First-principles data

The etch step (*Si)SiF3 + H2O(g) → *SiH + SiF3(OH)(g) (H2O breaking the last Si-Si back bond; once the site has reacted with 2 F2) on F-covered Si(110) with one adatom bound to each topmost Si (periodic slab with a lateral area of 1.25 nm²) was studied in HSE06-D3(BJ)//r2SCAN+rVV10 (remark: r2SCAN+rVV10 missed its lab check on barriers), where its activation barrier relative to the adsorbed reactants equals 0.86 eV and its saddle-point energy relative to the separated-reactant asymptote equals 0.67 eV.

Within r2SCAN+rVV10//rev-vdW-DF2, H2O on Ru(10-15) + 1.2 chd/nm² precoverage (1.69 nm² cell, chd: 1,3-cyclohexadiene) (remark: the same calculation in rev-vdW-DF2 missed its lab check on clean surfaces; the clean surface's cell may differ in width) is found to have a change in adsorption energy relative to the clean surface (positive = weaker binding) of 0.21 eV.

Rh (Fm-3m) (under a constant hydrostatic pressure of 4 GPa, in tension along [111], other stresses relaxed, stress and strain counted from the hydrostatic state) was studied in DFT (r2SCAN) (remark: run without spin, though a magnetic state lies lower at the highest stress), where its relative change in volume ΔV/V0 under 1% tensile strain equals 0.6 %, its relative change in volume ΔV/V0 under 2.5% tensile strain equals 1.5 %, its relative change in volume ΔV/V0 under 5% tensile strain equals 3.1 % and its relative change in volume ΔV/V0 under 7.5% tensile strain equals 4.7 %.

Within r2SCAN on HSE06 geometries, indium incorporated on the gallium sublattice next to an oxygen vacancy in beta-gallium sesquioxide (C2/m, no. 12) (charge +1, spin 1/2, on the Ga site with 4 O at a mean 1.84 Å and the O site with 3 Ga at a mean 1.91 Å, about Cs symmetry, nucleus: Ga with 5 O at 1.90 to 2.03 Å, 3.31 Å from the atom with the most spin, mean of 2 alike) (remark: this charge is never the stable one) is found to have a ⁶⁹Ga quadrupole coupling constant of 23.1 MHz and an integrated spin magnetization in the atom's Voronoi volume of 0.063 electrons.

Within hybrid DFT (HSE06), carbon incorporated on the oxygen sublattice next to tungsten incorporated on the hafnium sublattice in monoclinic hafnium(IV) oxide (P21/c, no. 14) (-1 charge state, spin-1/2, at the O site with 4 Hf neighbors at an average distance of 2.20 Å, near-C1 symmetry) is found to have a total spin population on the C atoms of -0.06 electrons, a total spin population on the Hf atoms of 0.02 electrons, a total spin population on the O atoms of 0.21 electrons and a total spin population on the W atoms of 0.83 electrons.

An O atom (bonded to 1 In and 3 Zn; 3.30 Å from the defect) at an O vacancy holding two H (charge 0; as two H on metals; the missing O was bonded to 1 In and 3 Zn; nearest metals Zn at 1.9 Å, Zn at 2.0 Å, In at 2.1 Å, Zn at 2.7 Å and Zn at 2.9 Å) in non-crystalline In-Zn oxide of metal composition In:Zn = 1:2 was studied in HSE06 on r2SCAN geometries (remark: such values missed their lab check; a learned potential made the glass), where its C_Q (e²qQ/h) of ¹⁷O equals 1.06 MHz.

Within PBEsol ΔSCF on r2SCAN+rVV10 geometries, a Cl atom (in Cl4Ta; bonded to Ta; one of 4 alike) of the adsorbed product of the step N-H* + TaCl5 → N-TaCl4* + HCl on β-Si3N4(0001) slab terminated by 6.0 NH2 and 6.0 NH per square nanometer of surface (surface coverage 0.67 nm⁻²) (remark: not checked against measurements; the product may have lower forms) is found to have an EB(Cl 2p3/2) minus mean EB of the 5 Cl bonded to Ta in gaseous TaCl5 of -3.51 eV.

Within harmonic transition-state theory on rev-vdW-DF2, the reaction MoHCp(CO)3* → MoCp(CO)3* + H* on Mo(110) precovered with 11.4 O per nm² (simulation cell of 1.75 nm² in the surface plane) (remark: this method missed its lab check on clean surfaces' barriers; a bond is so stretched that an adsorbate may be little more than its pieces; it may split as it lands; the layer has a lower arrangement that the search missed; may be too fast, as any rise to the separated fragments isn't counted) is found to have a log10(kf/s⁻¹) at 200 °C of 5.9, a log10(kf/s⁻¹) at 300 °C of 7.2 and a log10(kf/s⁻¹) at 400 °C of 8.0.

Within scalar-relativistic r2SCAN, a neutral Re atom interacting with a neutral Os atom in vacuum (energetically most favorable electronic state identified) is found to have a highest occupied orbital eigenvalue εH at 1 Å of -4.93 eV, a highest occupied orbital eigenvalue εH at 1.1 Å of -4.48 eV, a highest occupied orbital eigenvalue εH at 1.2 Å of -4.18 eV, a highest occupied orbital eigenvalue εH at 1.3 Å of -3.45 eV, a highest occupied orbital eigenvalue εH at 1.4 Å of -3.66 eV and a highest occupied orbital eigenvalue εH at 1.5 Å of -3.83 eV.

the acid dissociation equilibrium [Co(C2H7NO)(H2O)4]³⁺ ⇌ [Co(C2H6NO)(H2O)4]²⁺ + H⁺ in water (ligand, in any protonation state: ethanolamine) was studied in r2SCAN-D4/SMD//B3LYP-D4 with 12 explicit outer waters (remark: the same calculation in ωB97M-V/SMD missed its lab check; the method's mean absolute error on like measurements is 2.6 log units), where its pKa (25 °C) equals 0.4.

Within one-shot HSE06 on r2SCAN+rVV10 orbitals and geometries, a freestanding (-111)-oriented monoclinic HfO2 (P21/c) thin film with a thickness of 6 cation layers (with 2 H2O taken up on each face, doped with 1 Al for Hf and 1 interstitial H per 44 Å² cell, dopants in the second cation layer) (remark: not checked against measurements) is found to have a reaction energy for Al doping that consumes corundum and H2O and yields monoclinic HfO2 of 1.125 eV per Al.

Within RPBE//rev-vdW-DF2, the reaction SiH2Br* → SiH2* + Br* on Sc/Si-terminated ScSi(010) (axes c < a < b) (remark: not checked against measurements; a bond is so stretched that an adsorbate may be little more than its pieces) is found to have a ΔE of reaction with adsorbates at infinite separation of -0.83 eV.

Within RPBE on r2SCAN geometries, potassium diffusion via vacancies in hexagonal Ti2AlC (P63/mmc, no. 194) (occupying the Al lattice site, associated with a missing Al atom) (remark: not checked against measurements; a structure wasn't relaxed in its final electronic state) is found to have a binding energy of the solute–vacancy pair (positive values mean binding) of 0.27 eV.

Br on P's site in InAl3P4 (P-43m) (an ordered alloy, with the pure elements as reservoirs) was studied in rev-vdW-DF2 with HSE06 band edges (remark: not checked against measurements), where its defect formation enthalpy with the Fermi energy at midgap equals 1.22 eV and its equilibrium charge state for a mid-gap Fermi level equals 2 e.

An H atom (neighbours Ga at 1.63 Å (which has 4 O), Ga at 2.00 Å (5 O); nearest O at 2.41 and 2.53 Å) at an O vacancy with one H 4.0 Å away (charge 0; as H on metal; the missing O was bonded to 2 In and 2 Ga; the metals nearest to the vacant site are In at 1.7 Å, Zn at 1.8 Å, Ga at 2.2 Å, Ga at 3.2 Å and Ga at 3.6 Å) in a-In–Ga–Zn–O with cation ratio In:Ga:Zn = 2:3:1 was studied in HSE06 on r2SCAN geometries (remark: not checked against measurements; a learned potential made the glass; it may ionize in a larger cell; this form is never the stable one in HSE06), where its ¹H isotropic hyperfine parameter a equals 25.3 MHz, its A_min(¹H) (hyperfine principal value of smallest magnitude) equals 24.2 MHz, its intermediate-magnitude principal value of the ¹H hyperfine tensor equals 24.6 MHz and its strongest principal hyperfine coupling to the hydrogen-1 nucleus equals 27.2 MHz.

Within optB88-vdW//rev-vdW-DF2, CH3 adsorbed on the η2-phase CuAl (001) surface, Al/Cu-terminated, in the b < c < a cell setting (simulation cell of 1.23 nm² in the surface plane) (remark: not checked against measurements; the surface itself rearranges; at best metastable in rev-vdW-DF2; may be far too high, as forms that rebuild the surface were set aside) is found to have an average chemisorption or physisorption energy per adsorbate at 10.6 per nm², negative if bound of -1.79 eV.

Within DFT (PBEsol), the band of the symmetric C-H stretch of CH3 bonded to Ir (one mode per cell) at the reacting site after the step SiMe3* → SiMe2* + Me* (earlier: SiMe3(NMe2) dissociates at its bond to NMe2) on clean (111) surface of iridium (lateral cell size 1.0 nm²) (remark: not checked against measurements; the product may have lower forms) is found to have an integrated IR absorption intensity per cell, polarised along the surface normal of 5.2 km/mol.

Within optB88-vdW//rev-vdW-DF2, AlH(MeCp) adsorbed on Al-terminated D023-ZrAl3(110) (remark: the same calculation in rev-vdW-DF2 missed its lab check) is found to have a formation energy E_f with respect to solid aluminum and gaseous CH4 and H2 of 4.90 eV.

Within DFT (r2SCAN), C on Si's site next to Ga on Si's site in α-quartz SiO2 (P3221) (in its lowest form at each charge) (remark: its two charges lie on unlike sites or axes; not checked against measurements) is found to have a (0/-1) defect level above the top of the valence band of 1.34 eV, a pressure derivative of the (0/-1) level position above the valence-band maximum of -100 meV/GPa and a pressure coefficient of the depth of the (0/-1) charge transition level below the conduction band edge of 193 meV/GPa.

Within DD-r2SCAN, Si on Y's site in cubic Y2O3 (Ia-3) (on the Y site with 6 O neighbours at a mean 2.28 Å, net spin 1 μB at charge 0 and 0 μB at charge -1, in a metastable form at charge -1) (remark: one charge is never the lowest (negative U); a lower electronic state was found; such barriers missed their lab check, and real ones can be far lower) is found to have an Eb,n (classical, CC diagram, q = 0 before capture) of 0.07 eV and a Marcus-theory energy barrier to electron capture, initial charge 0 of 0.07 eV.

Osmium impurity atoms dissolved in cubic trinickel silicide (Pm-3m, no. 221) (chemical-potential range limited by precipitation of the pure elements or by vacancies forming spontaneously, without other compounds as competing phases) was studied in PBEsol on r2SCAN geometries (remark: not checked against measurements; this route is in doubt), where its equilibrium Ea for interstitial diffusion from the ground-state site, Ni-rich equals 4.90 eV and its equilibrium Ea for interstitial diffusion from the ground-state site, Si-rich equals 5.46 eV.

Within RPBE//rev-vdW-DF2, the reaction SiH2Cl2* → SiHCl2* + H* on Ni/Si-terminated NiSi(111) precovered with 1.7 CH2CHCH2 per nm² (1.16 nm² cell) (remark: the saddle is mainly another motion than the bond's breaking) is found to have a reverse reaction barrier with respect to separately adsorbed products of 1.49 eV, an Ea,app (from the gas-phase reactant) of 0.54 eV and a change in transition-state energy from the clean surface, with both energies relative to the gas of 0.06 eV.

Within rev-vdW-DF2, an ordered monolayer of the thiol C8H18S (R-SH → RS* + ½ H2, R = octyl) on clean (110) facet of RuAl (2-molecule cell, 5.32 molecules/nm²) (remark: this kind of calculation missed its lab check; r2SCAN+rVV10's magnetism here may be an artefact; such tilts were far too large) is found to have an average tail tilt angle from the surface normal of 19 deg.

The reaction Zr* + F* + Hdmae(g) → Zr(dmae)* + HF(g) (dmae = 2-dimethylaminoethoxide) at the added Zr atom (originally bonded to 6 F) on β-ZrF4(100) bearing one additional ZrF4 unit (lateral cell area of 1.54 nm²) was studied in ωB97M-V//r2SCAN+rVV10 (remark: not checked against measurements), where its energy change on ligand uptake equals -1.16 eV.